First-principles data

Formula & Symmetry & System & Theory & Remark & Result \\
\hline
Cr2ZrS4 & C2/m, monoclinic & (001) surface plane, 5.4 Å thick layer & r2SCAN & - & density of states N(E) averaged over approximately E_F ± 0.2 eV 0.229 states/eV per atom; spin polarization near E_F 15.09 %; maximum site-projected spin moment 2.063 μB \\
Y8Al & I4/mmm, tetragonal & (101) surface plane, 8.7 Å thick layer & LDA & - & density of states N(E) averaged over approximately E_F ± 0.2 eV 1.713 states/eV per atom \\
TaCoNi2 & I-4m2, tetragonal & - & PBEsol & - & density of states N(E) averaged over approximately E_F ± 0.2 eV 0.942 states/eV per atom; average band velocity magnitude at E_F 2.125 10⁵ m/s; G_Hill 105.3 GPa; aggregate Young's modulus Y (VRH) 277.4 GPa; second-order elastic constant C11 336.0 GPa; second-order elastic constant C12 215.4 GPa \\
TaNb4Ge3 & I4/mcm & (101) surface, 9.1 Å film & BEEF-vdW & - & density of states N(E) averaged over approximately E_F ± 0.2 eV 0.638 states/eV per atom \\
In2PSb & Amm2, orthorhombic & (110) surface plane, 6.4 Å thick layer & LDA & - & density of states N(E) averaged over approximately E_F ± 0.2 eV 0.406 states/eV per atom \\
La3Pt2NiSn3 & - & (10-10) film, about 13 Å thick (on the ordered crystal's own axes), with Y for the outermost La & HISS & - & density of states N(E) averaged over approximately E_F ± 0.2 eV 0.378 states/eV per atom \\
Mn2CoAl & P4mm, tetragonal & (110) surface plane, 6.0 Å thick layer & PBEsol & doubtful & density of states N(E) averaged over approximately E_F ± 0.2 eV 0.765 states/eV per atom; spin polarization near E_F 19.02 %; maximum site-projected spin moment 2.724 μB \\
Ra2AuO3 & Immm, orthorhombic & (001) surface plane, 6.7 Å thick layer & r2SCAN & - & density of states N(E) averaged over approximately E_F ± 0.2 eV 0.067 states/eV per atom \\
MgScAu2 & - & slab cut parallel to the (110) plane, thickness ≈ 9 Å, Ag substituted for the outermost Au & mBEEF & - & density of states N(E) averaged over approximately E_F ± 0.2 eV 0.536 states/eV per atom \\
IrRhZn4Si2 & P-6m2, hexagonal & (11-20) surface plane, 4.0 Å thick layer & HSE06 & - & density of states N(E) averaged over approximately E_F ± 0.2 eV 0.465 states/eV per atom \\
PdNi2B & Cmcm, orthorhombic & - & PBEsol & - & density of states N(E) averaged over approximately E_F ± 0.2 eV 0.639 states/eV per atom \\
Mn2Pd3 & I4/mmm, tetragonal & (101) surface plane, 9.0 Å thick layer & LDA & not the ground state & density of states N(E) averaged over approximately E_F ± 0.2 eV 0.562 states/eV per atom; spin polarization near E_F -16.37 %; maximum site-projected spin moment 4.064 μB \\
Fe2NiAs & I-4, tetragonal & (110) surface plane, 12.9 Å thick layer & r2SCAN & - & density of states N(E) averaged over approximately E_F ± 0.2 eV 0.614 states/eV per atom; spin polarization near E_F -44.63 %; maximum site-projected spin moment 2.921 μB \\
Ca2Mg2Cu & - & (11-20) film, about 8 Å thick (on the ordered crystal's own axes) & PBEsol & - & density of states N(E) averaged over approximately E_F ± 0.2 eV 0.836 states/eV per atom \\
Rh5Ge2Si & Pbam, orthorhombic & (100) surface plane, 5.4 Å thick layer & HSE06 & - & density of states N(E) averaged over approximately E_F ± 0.2 eV 0.516 states/eV per atom \\
Pt5Ag & P4/mmm, tetragonal & (110) surface plane, 3.9 Å thick layer & MS-PBEl & - & density of states N(E) averaged over approximately E_F ± 0.2 eV 1.380 states/eV per atom \\
NbNiSi & Pnma, orthorhombic & (001) surface plane, 3.5 Å thick layer & SG4 & - & density of states N(E) averaged over approximately E_F ± 0.2 eV 0.810 states/eV per atom \\
CaMg2Zn9 & C2/m, monoclinic & (100) surface plane, 4.2 Å thick layer & HSE06 & doubtful & density of states N(E) averaged over approximately E_F ± 0.2 eV 0.376 states/eV per atom \\
Pd3In2Sb & - & slab cut parallel to the (110) plane, ca. 12 Å thick, in the ordered crystal's own setting & MS-PBEl & - & density of states N(E) averaged over approximately E_F ± 0.2 eV 0.465 states/eV per atom \\
PdZn3 & Pm-3m, cubic & (111) surface plane, 8.8 Å thick layer & LDA & - & density of states N(E) averaged over approximately E_F ± 0.2 eV 0.468 states/eV per atom \\
La3ZnIn2 & P4/mmm, tetragonal & (101) surface plane, 10.8 Å thick layer & r2SCAN+rVV10+SOC & - & density of states N(E) averaged over approximately E_F ± 0.2 eV 0.938 states/eV per atom \\
BaSrZnAl & R3m, rhombohedral & - & PBEsol & - & density of states N(E) averaged over approximately E_F ± 0.2 eV 1.132 states/eV per atom; average band velocity magnitude at E_F 2.296 10⁵ m/s \\
Sc4AsS3 & I4/mmm, tetragonal & (100) surface plane, 5.2 Å thick layer & PBEsol & doubtful & density of states N(E) averaged over approximately E_F ± 0.2 eV 0.514 states/eV per atom \\
Be2Ru & P63/mmc & (10-10) surface, 11.2 Å film & HSE06 & - & density of states N(E) averaged over approximately E_F ± 0.2 eV 0.476 states/eV per atom \\
Ti6CoCu5 & Cmm2 & (010) surface, 19.4 Å film & HSE06 & - & density of states N(E) averaged over approximately E_F ± 0.2 eV 0.470 states/eV per atom \\
Sr2Ca2In2N & I41/amd, tetragonal & (110) surface plane, 5.5 Å thick layer & r2SCAN+D3(BJ)-ATM & - & density of states N(E) averaged over approximately E_F ± 0.2 eV 0.774 states/eV per atom \\
Ti5TaCo6 & Cmmm, orthorhombic & (010) surface plane, 6.3 Å thick layer & r2SCAN+rVV10 & doubtful & density of states N(E) averaged over approximately E_F ± 0.2 eV 0.652 states/eV per atom; spin polarization near E_F 4.38 %; maximum site-projected spin moment 1.398 μB \\
Ni2B & Pnma & (001) surface, 9.3 Å film & HSE12 & - & density of states N(E) averaged over approximately E_F ± 0.2 eV 0.315 states/eV per atom \\
PbTe3 & P4/nmm & (100) surface, 13.4 Å film & HSE06 & - & density of states N(E) averaged over approximately E_F ± 0.2 eV 0.110 states/eV per atom \\
Ti2RuNi2Al5 & P4/mmm, tetragonal & (101) surface plane, 5.7 Å thick layer & HSE06 & - & density of states N(E) averaged over approximately E_F ± 0.2 eV 0.412 states/eV per atom \\
Sc5Se4S & I4/m, tetragonal & (100) surface plane, 8.5 Å thick layer & r2SCAN & - & density of states N(E) averaged over approximately E_F ± 0.2 eV 0.650 states/eV per atom \\
Rh6Al2B & Fm-3m & (111) surface, 13.5 Å film & r2SCAN+SOC & - & density of states N(E) averaged over approximately E_F ± 0.2 eV 0.701 states/eV per atom \\